First-principles data

At the harmonic transition-state theory on optB88-vdW//rev-vdW-DF2 level, the dissociation of adsorbed MoO₂Br into adsorbed MoO₂ and Br on Mo(321) (remark: the same calculation in rev-vdW-DF2 missed its lab check on barriers) shows a base-10 logarithm of the forward reaction rate constant in s⁻¹ at 200 °C of 11.3, a base-10 logarithm of the forward reaction rate constant in s⁻¹ at 300 °C of 11.5, a base-10 logarithm of the forward reaction rate constant in s⁻¹ at 400 °C of 11.7 and a log10 of the backward rate constant in site⁻¹ s⁻¹ at 300 °C and unit coverages of 4.3.

At the harmonic transition-state theory on optB88-vdW//rev-vdW-DF2 level, the step in which adsorbed CH₃C(C)CHC(CH₃)CHO and adsorbed O react to give adsorbed CH₃C(C)CC(CH₃)CHO and adsorbed OH on Ru(101̄1) (remark: the same calculation in rev-vdW-DF2 missed its lab check on barriers) shows a log10 of the forward rate constant in s⁻¹ at 200 °C, per site at unit coverages of -4.0, a log10 of the forward rate constant in s⁻¹ at 300 °C, per site at unit coverages of -0.7, a log10 of the forward rate constant in s⁻¹ at 400 °C, per site at unit coverages of 1.5 and a log10 of the backward rate constant in site⁻¹ s⁻¹ at 300 °C and unit coverages of 2.1.